crystal, symmetry, system, theory, remark, result
CoNiCdGe (cobalt nickel cadmium germanide), #99, "(110) facet, 8.0 Å thin film", DFT-LDA, -, DOS within ~0.2 eV of E_F 0.674 states/eV per atom
CoZn intermetallic, #194, "(10-10) facet, 6.8 Å thin film", WC, -, DOS within ~0.2 eV of E_F 0.937 states/eV per atom; DOS spin polarization near E_F -60.61 %; maximum local spin moment 1.552 μB
Sc2Pb, -, "(10-10) film, about 9 Å thick, with Y for the outermost Sc", GGA-PBE, -, DOS within ~0.2 eV of E_F 1.574 states/eV per atom
LaGa2 intermetallic, #74, "(001) facet, 4.2 Å thin film", r2SCAN meta-GGA, -, DOS within ~0.2 eV of E_F 0.955 states/eV per atom
B1 cadmium oxide, -, "(001) facet, 7.1 Å thin film", GGA-PBE, -, DOS within ~0.2 eV of E_F 0.061 states/eV per atom
MgBi intermetallic, #187, "(11-20) facet, 9.1 Å thin film", PBE+D3(BJ), -, DOS within ~0.2 eV of E_F 0.345 states/eV per atom
orthorhombic nickel germanide, -, "(001) facet, 5.7 Å thin film", GGA-PBE, -, DOS within ~0.2 eV of E_F 0.512 states/eV per atom
In2PAs, #166, -, MS2, -, DOS within ~0.2 eV of E_F 0.505 states/eV per atom; Fermi-surface average of v_F 6.830 10⁵ m/s
V2CO, R-3m, "(11-20) surface, 7.3 Å film", DFT-LDA, -, DOS within ~0.2 eV of E_F 0.838 states/eV per atom
HfZrSi2 (hafnium zirconium silicide), #31, "(100) facet, 7.5 Å thin film", GGA-PBEsol, doubtful, DOS within ~0.2 eV of E_F 0.423 states/eV per atom
FeNiB2 (iron nickel boride), #26, "(010) facet, 11.7 Å thin film", GGA-PBE, doubtful, DOS within ~0.2 eV of E_F 0.645 states/eV per atom
InAl3 intermetallic, #194, "(0001) facet, 7.7 Å thin film", RPBE, doubtful, DOS within ~0.2 eV of E_F 0.548 states/eV per atom